First-principles data

hydroxylated wurtzite ZnO(10-10), with 3.0 terminal OH, 3.0 bridging OH and 3.0 H2O per nm², reaction O-H* + Ta(NMe2)5 → O-Ta(NMe2)4* + HNMe2 (first ligand exchange), 1.34 nm² cell by r2SCAN+rVV10 → length of the newly formed Ta-O bond in the product 2.18 Å